Calculated properties

| Compound | Space group | System | Functional | Mean density of states in a window of roughly ±0.2 eV centred on EF [states/eV per atom] |
|---|---|---|---|---|
| B20 NiSi | P213 | (110) surface, 9.5 Å film | DFT (LDA) | 0.407 |
| WC-type vanadium nitride | - | (11-20) face, 6.8 Å film | DFT (PBE) | 0.664 |